According to MVS, Ni substituting for As in BaSbAs [P3m1] (1/9 substitution) has a density of states within about 0.4 eV of the Fermi energy of 0.385 states/eV per atom.